Calculated properties

[PBEsol] WMoO6 [P4/mmm], at 4 GPa: volume = 13 Å³/atom
[LDA] MgScAgTl [F-43m]: volume = 19 Å³/atom